Calculated properties

formula & symmetry & case & functional & remark & result \\
\hline
Ca2Rh & I4/mcm & (101) surface, 11.5 Å film & HSE & - & density of states within about 0.2 eV of the Fermi level 0.481 states/eV per atom \\
Ir2CoNi & - & (100) film, about 7 Å thick, with Fe for the outermost Co & HSE12 & doubtful & density of states within about 0.2 eV of the Fermi level 0.263 states/eV per atom; spin polarisation near the Fermi level 3.74 % \\
orthorhombic intermetallic TiAl$_2$ & Pmmn & - & HSEsol & - & density of states within about 0.2 eV of the Fermi level 0.438 states/eV per atom \\
tetragonal tin zinc antimonide SnZn$_2$Sb$_2$(100) surface & I4cm & 16.6 Å thick film & HSE & - & density of states within about 0.2 eV of the Fermi level 0.184 states/eV per atom \\